Calculations on PdCo2FeN [P4/mmm] (under +2.25% shear between [110] and [001]) with MACE-MPA-0 (machine-learned potential) yield an energy relative to the unstrained cell of 1.646 meV/atom and a shear stress of 2.148 GPa. With PET-OMAD-S (machine-learned potential), we obtain for YRhH6 [R-3m] (remark: without LO-TO splitting) a highest zone-center phonon of 2045 cm-1. Calculations on AlCs2AgF6 [Fm-3m] (at the lattice parameters of AgTl2AlF6) with DFT-HSE06 yield a calculated band gap of 5.70 eV. Calculations on AlLiS2 [I-42d] with PET-OMat-S+D3(BJ) (machine-learned potential) yield a shear modulus (Hill average) of 23.85 GPa, a Young's modulus (Hill average) of 61.99 GPa, an elastic constant C11 of 73.68 GPa, an elastic constant C12 of 34.85 GPa, an elastic constant C13 of 44.80 GPa and an elastic constant C33 of 68.64 GPa. Calculations on KClF2 [P6_3/mmc] with DFT-PBEsol yield a mean electronic relative permittivity of 2.086, a long-wavelength refractive index (mean over directions) of 1.444 and a birefringence (extraordinary less ordinary index) of 0.265. Calculations on InRuSc2 [P4/mmm] (at p = 1.5 GPa) with PET-OMat-S (machine-learned potential) yield a lowest optical phonon at the zone centre (negative if imaginary) of 111.5 cm⁻¹. With PET-MAD-S 1.6 (machine-learned potential), we obtain for ordered In0.2Ga0.4Al0.4P [I-4m2] a shear modulus (Hill average) of 44.45 GPa, a Young's modulus (Hill average) of 111.8 GPa, an elastic constant C11 of 144.4 GPa, an elastic constant C12 of 27.92 GPa, an elastic constant C13 of 56.97 GPa and an elastic constant C33 of 117.9 GPa. Calculations on ordered Mg0.5Zn0.5SiSb2 [I-4] with PET-MAD-S 1.6 (machine-learned potential) yield a volume of 28.8 Å³/atom. Calculations on AsP7S12 [P1] with r2SCAN+D3(BJ) yield a volume of 22.7 Å³/atom. Calculations on AlAsSiSe [P3m1] (under uniaxial strain of +1% in the [11-20] direction) with HISS+SOC yield a calculated band gap of 1.84 eV. Calculations on zircon-type ScPO4 [I4_1/amd] with DFT-r2SCAN yield a mean lattice thermal conductivity at 300 K of 17.73 W/(m K), a lattice thermal conductivity across the c axis at 300 K of 15.03 W/(m K), a lattice thermal conductivity along the c axis at 300 K of 23.15 W/(m K) and a mean lattice thermal conductivity at 300 K with a single isotope of each element of 17.77 W/(m K). Calculations on Pd2VMg [P4/mmm] with DFT-HSE06 yield a lowest optical phonon at the zone centre (negative if imaginary) of 100.3 cm⁻¹. Calculations on AlBNP [Pmc2_1] (+1% isotropic strain within the (001) plane) with PBEsol on HSE06 bands with spin–orbit coupling yield an electron mobility at 300 K (mean over directions) of 89.52 cm²/(V s), an electron mobility at 300 K (in the strained plane, on average) of 116.9 cm²/(V s), an electron mobility at 300 K (normal to the strained plane) of 34.78 cm²/(V s), a hole mobility at 300 K (mean over directions) of 147.0 cm²/(V s), a hole mobility at 300 K (in the strained plane, on average) of 180.8 cm²/(V s) and a hole mobility at 300 K (normal to the strained plane) of 79.24 cm²/(V s). Calculations on NiFeIr2 [I-4m2] with DFT-PBEsol yield a bulk modulus of 275 GPa. With PET-OMat-S (machine-learned potential), we obtain for CaSi2Al2 [P4/nmm] a bulk modulus of 66 GPa. With DFT-r2SCAN, we obtain for Ge5C3 [Cm] (+2% biaxial strain in the (001) plane, other dimensions held) (remark: without LO-TO splitting) a highest zone-center phonon of 830 cm-1. With mTASK, we obtain for Sc2HfN3 [P-3m1] a calculated band gap of 0.00 eV. Calculations on ordered Hf0.5Ti0.5N [Pmma] with PBEsol+DMFT yield a largest lasting moment of a d shell in the paramagnet of 0.088 μB, a largest instantaneous moment of a d shell of 1.444 μB and a mass enhancement of the quasiparticles of 1.138. Calculations on InCsSe [Cmcm] with PET-MAD-S 1.6 (machine-learned potential) yield a lowest optical phonon at the zone centre (negative if imaginary) of 34.34 cm⁻¹. With r2SCAN+rVV10, we obtain for Cu5Ti [Cmmm] (at the lattice parameters of TiPt5) a calculated band gap of 0.00 eV. Calculations on In3BN2P2 [P-4m2] with DFT-r2SCAN yield a lowest optical phonon at the zone centre (negative if imaginary) of 73.01 cm⁻¹. With DFT-PBEsol, we obtain for PbSe2 [P4_2/mnm] a lowest optical phonon at the zone centre (negative if imaginary) of -74.46 cm⁻¹. With DFT-PBEsol, we obtain for Al4RuTi [Amm2] a density of states within about 0.2 eV of the Fermi level of 0.453 states/eV per atom, a shear modulus (Hill average) of 80.13 GPa, a Young's modulus (Hill average) of 200.2 GPa, a Drude plasma energy (mean over directions) of 3.970 eV, a resistivity times mean free path, ρλ (mean over directions) of 14.70 10⁻¹⁶ Ω m² and a Poisson's ratio (Hill average) of 0.249. Calculations on Zr4Sc [I4/m] with DFT-HSE06 yield a calculated band gap of 0.00 eV.